Formula; Symmetry; System; Theory; Remark; Result
reaction Mo(acac)* → Mo* + acac* on Mo(111); -; acac: acetylacetonate; RPBE//rev-vdW-DF2; "the barrier may be too low, as DFT didn't follow the whole path; an earlier saddle may be higher; the saddle is mainly another motion than the bond's breaking"; activation barrier from the adsorbed reactant 0.90 eV
gas-phase dissociative ionization e⁻ + RuCp(allyl)(CO) → RuCp(CO)⁺ + allyl + 2 e⁻; -; -; r²SCAN-D4//ωB97X-D3(BJ); not checked against measurements; thermochemical threshold energy at 0 K 10.03 eV
gas-phase dissociative ionization e⁻ + Cu(acac)(N2) → Cu(N2) + acac⁺ (rearranged) + 2 e⁻; -; acac: acetylacetonato; ωB97M-V//ωB97X-D3(BJ); "not checked against measurements; a ligand is only loosely held, with no true bond"; thermochemical threshold energy at 0 K 12.34 eV
reaction SiN(C(CH3)(NCH3))(CH3)* → Me-amd* + Si* on Ni-terminated δ-Ni2Si(100) (axes b < a < c); -; Me-amd: N,N'-dimethylacetamidinate; RPBE//rev-vdW-DF2; "not checked against measurements; the surface itself rearranges"; reaction energy (each species adsorbed separately) 0.40 eV
chlorine-terminated Si(001)-2×1 surface with SB steps in the rebonded configuration; -; "reaction SiH4(g) + Cl* → SiH3* + HCl(g) (exchange with a surface group; the two bonds swap partners) at a surface Si atom that is rebonded to a step, 4.73 nm² surface cell"; transition-state theory on ωB97M-V//r²SCAN+rVV10; not checked against measurements; log10 of the rate constant of crossing the barrier in s⁻¹ (from the adsorbed state, 800 °C) 3.1
SiCl4 adsorbed on bare TaC(100); -; coverage 0.78 per nm², intact; r²SCAN+rVV10; -; "shortest bond from adsorbate Cl to surface Ta 2.61 Å; shortest bond from adsorbate Si to surface C 1.82 Å; largest change in Si-Cl bond length on adsorption 0.256 Å"
one Re atom on free-standing graphene with a six-atom hole (one ring); -; -; HSE06+rVV10 on r²SCAN+rVV10 geometries; the same calculation in r2SCAN+rVV10 missed its lab check; energy relative to an adatom on the pristine sheet (at its deepest site) -8.23 eV
α-cristobalite SiO2(101) with 4.9 single silanols per nm²; -; "N atom (in C5H9N2, which has no bond to the surface; bonded to 3 C; one of 2 alike) of reacted 1,3-dimethylimidazol-2-ylidene (turned into C5H9N2 (with H from the slab, with no bond to the surface)), coverage 0.61 per nm²"; PBEsol ΔSCF on r²SCAN+rVV10 geometries; "its lab check passed, but had no case like this; other products may be lower"; core-level N 1s binding energy (from the vacuum level of the adsorbate-free surface, calibrated to one measured line) 407.72 eV
dissociation of cyclo[CH(O)CH2CH2CHCHCH2CH2CH]* into COD* and O* on the Ir(211) surface; -; cod: 1,5-cyclooctadiene; rev-vdW-DF2; not checked against measurements; reaction energy (each species adsorbed separately) -0.90 eV
transition state for diffusion of B into the Al-terminated θ-CuAl2(001) surface; -; between the most favorable on-surface site and the most favorable site in the first 2.15 Å below the surface, 1.4 B atoms/nm²; rev-vdW-DF2; -; "largest displacement of a host atom 0.69 Å; strain energy of the host lattice 0.53 eV"
AlMo3; #223; randomly located aluminum vacancy defects (V_Al), mean over directions with stationary atoms, defect-to-lattice-site ratio 3.1:100, or 12% of the aluminum positions; r²SCAN + Kubo-Greenwood on PBEsol geometries; "not checked against measurements; the extrapolation to zero broadening is over 20% unsure; may be somewhat high, as the method gives the perfect crystal a resistivity too"; "residual resistivity 21.8 μΩ cm; residual resistivity per defect concentration 7.0 μΩ cm per % of sites"
β-Si3N4; -; defect pair of substitutional O on the N site and substitutional C on the N site, minimum-energy configuration at every charge state; r2SCAN; "the pair may not be bound; not checked against measurements"; "lowest principal value of the elastic dipole (positive if it expands the crystal) (charge +2, Fermi level at the valence band top) -12.3 eV; middle principal value of the elastic dipole (positive if it expands the crystal) (charge +2, Fermi level at the valence band top) 7.4 eV; highest principal value of the elastic dipole (positive if it expands the crystal) (charge +2, Fermi level at the valence band top) 7.4 eV"